DFT results

r²SCAN run on GaAl2As3 (010) (Cmc2_1), 10.4 Å film finished: VBM depth below vacuum = 5.44 eV